- GaAg (space group #166): LDA (VWN) density of states within about 0.2 eV of the Fermi energy 0.343 states/eV per atom, ⟨v_F⟩ 10.80 10⁵ m/s, Drude plasma energy ħω_p averaged over directions 9.243 eV, ħω_p,ab 9.816 eV, c-axis Drude plasma frequency 7.977 eV, ⟨ρλ⟩ (orientational average) 7.335 10⁻¹⁶ Ω m²
- BiAgMg (space group #129): r2SCAN meta-GGA density of states within about 0.2 eV of the Fermi energy 0.144 states/eV per atom